Simulation summary

With PBE0-D3(BJ)//ωB97X-D3(BJ), we obtain for the gas-phase dissociative ionization e⁻ + InMeF(dmp) → InMeF + dmp⁺ (rearranged) + 2 e⁻ (dmp: 3-dimethylaminopropyl) (remark: not checked against measurements) a thermochemical threshold Eth(0 K) of 8.21 eV.

With rev-vdW-DF2 on r2SCAN+rVV10 geometries, we obtain for the reaction Al-O + H2O → Al-OH + H-O of one molecule with one Al-O bond in amorphous phase of Al2O3 (for the bond with the lowest-energy transition state found) (remark: barely checked against measurements; a learned potential made the glass; probably about 0.2 eV too low, to judge by coupled cluster on molecules; the search is unsure in glasses with a metal) a barrier height from the molecule's lowest-energy configuration adjacent to the bond of 0.13 eV.

With PBEsol on r2SCAN geometries, we obtain for substitutional Mg on the Zn site at the (11-20) prismatic stacking fault in ZnO (zinc oxide) [P63mc] (1/2[1-101] shift, net charge 0 in units of the elementary charge) (remark: not checked against measurements) an E_seg at the site nearest the fault plane, negative for binding of 0.032 eV and a minimum segregation energy among sites near the fault, negative if attractive of -0.012 eV.

With transition-state theory on ωB97M-V//PBE0-D3(BJ), we obtain for the gas-phase reaction Sc(NiPr2)3 → ScH(NiPr2)2 + iPrN=CMe2 (remark: not checked against measurements; the saddle lies below the separated products) a log10 of the HPL rate constant k∞ in s⁻¹ at 200 °C of 2.6, a log10 of the HPL rate constant k∞ in s⁻¹ at 300 °C of 5.3 and a log10 of the HPL rate constant k∞ in s⁻¹ at 400 °C of 6.5.

Calculations on the reaction [C5H14NSi]* + Hf(NMe2)4 → NMe2* + [C5H14NSi]Hf(NMe2)3* (Hf(NMe2)4 = tetrakis(dimethylamido)hafnium) at a full inhibitor layer of (dimethylamino)trimethylsilane (bound by SiMe3(NMe2) → SiC5H14N* + ½ H2; 2.0 per nm²) on bare Mo(110) surface (10 Pa gas pressure, 1.54 nm² cell) with transition-state theory on rev-vdW-DF2//r2SCAN+rVV10 (remark: not checked against measurements; with estimated vibrations) yield a log10 k_fwd (k_fwd in s⁻¹, adsorbed reactant) at 250 °C of -13.7.

With r2SCAN+rVV10, we obtain for a single Cu adatom on Cu(111) with Ga in a quarter of its top layer (remark: this method missed its lab check on metal adatoms; the added element's arrangement is assumed) an adatom binding energy relative to the free atom (negative = bound) of -3.044 eV.

With rev-vdW-DF2 with HSE06 band edges, we obtain for an interstitial Mg atom (Mg_i) in cubic Sc2O3 (each chemical potential set to the energy per atom of the pure element) (remark: a lower state may be missing; not checked against measurements) a ΔHf (EF = E_VBM + Eg/2) of 0.12 eV and an energetically most favorable charge state, Fermi level halfway between VBM and CBM of 2 e.

With scalar-relativistic CCSD(T), we obtain for the neon–cadmium neutral-atom pair in isolation (lowest state found, E(AB) − E(A) − E(B)) (remark: not checked against measurements) a pair interaction energy at an interatomic distance of 1.8 Å of 3.076 eV, a pair interaction energy at an interatomic distance of 2 Å of 1.550 eV, a pair interaction energy at an interatomic distance of 2.2 Å of 0.820 eV, a pair interaction energy at an interatomic distance of 2.4 Å of 0.444 eV, a pair interaction energy at an interatomic distance of 2.6 Å of 0.240 eV and a pair interaction energy at an interatomic distance of 2.8 Å of 0.128 eV.

Calculations on the mean line of the regular Hf atoms inside the amorphous HfO2 in a stack of a-La2O3/a-HfO2 stack with r2SCAN ΔSCF on HSE06 geometries (remark: one small model of the interface) yield a Hf 4f binding-energy shift from gaseous HfF4, with the solid referenced to the VBM of amorphous La2O3 and the gas to the vacuum level of -10.24 eV.

Calculations on the reaction of adsorbed WBr2 with adsorbed H to form adsorbed WBr and adsorbed HBr on the Si-terminated (112) surface of WSi2 in the tetragonal structure with optB88-vdW//rev-vdW-DF2 (remark: the same calculation in rev-vdW-DF2 missed its lab check; only an estimate, as no saddle converged) yield an activation barrier from reactants adsorbed at infinite separation of 1.59 eV.

With DFT-r2SCAN, we obtain for an unsupported (110) film with a thickness of 3.04 nm, made of intermetallic NiAl [Pm-3m] (15 atomic planes, ordered array of 8.6 O adatoms per nm² on the upper surface) an electronic density of states D(EF) per atom of the conducting material of 0.407 states/(eV atom).

Calculations on the third transition state in the aqueous cleavage of the Ge-Si bond of Ge(OH)2F-SiH3 (a cluster model of SiGe) by water (3 further explicit waters, in pure water, associative path; at this point: 2 H transfers) with B3LYP-D4/C-PCM yield a length of the Ge–Si bond to the leaving group of 4.087 Å and an unsigned wavenumber of the imaginary mode of 100 cm^-1.

With ωB97M-V/SMD//B3LYP-D4, we obtain for the third transition state in the aqueous oxidation of the Ge-Si bond of Ge(SiH3)(OH)2-SiH3 (a cluster model of SiGe) by H2O2 with F⁻ (3 further explicit waters, etchant at 1 mol/L, its parts already together, multistep oxidation; at this point: Si-F breaks) an IAO-derived charge of the germanium center of 0.39 e and a charge of the departing Si atom in the intrinsic atomic orbital basis of 0.99 e.

With HSE06 + Boltzmann transport with a constant mean free path, we obtain for Ca5Pd6Ge6 (calcium palladium germanide) [Im-3m] (after r2SCAN structural relaxation) (remark: the same calculation in r2SCAN missed its lab check; the mean Hall coefficient's sign depends on the scattering that is assumed) a normal Hall coefficient at 295 K (low field, negative for n-type conduction) of 4.07 ×10⁻¹⁰ m³/C.

Calculations on intermetallic LaNi [Cmcm] (r²SCAN meta-GGA geometry, axes labelled b, c, a from longest to shortest) with r2SCAN + Boltzmann transport with a constant mean free path (remark: not checked against measurements) yield a relative resistivity change in a transverse magnetic field (orbital effect, averaged over three axes, B times mean free path of 100 T nm) of 1.5 %, a relative resistivity change in a transverse magnetic field (orbital effect, averaged over three axes, B times mean free path of 1000 T nm) of 30 %, a longitudinal orbital MR (three-axis average, field × mean free path = 100 T nm) of 0.99 % and a longitudinal orbital MR (three-axis average, field × mean free path = 1000 T nm) of 19 %.

Calculations on a Ga atom (bonded to 4 O; 3.38 Å from the defect) at interstitial H (charge -1; as a hydroxyl; nearest metals Zn at 2.5 Å, Ga at 2.8 Å, In at 2.9 Å, Zn at 3.0 Å and Ga at 3.1 Å) in non-crystalline InGaZnO4 formed by cooling at 270 kelvin per picosecond with DFT-r2SCAN (remark: not checked against measurements; a learned potential made the glass; metals trap two of the electrons, and in HSE06 such forms are almost never as stable as charge +1; includes a lasting rearrangement of the glass; without the cell's charged background, about 0.2 eV higher per unit of positive charge; with the core hole its sign may differ) yield an initial-state contribution to the Ga 1s binding energy shift from the average over Ga atoms in the defect-free film of -0.05 eV and an initial-state chemical shift of the Ga 1s XPS binding energy from the same atom's defect-free value of -0.01 eV.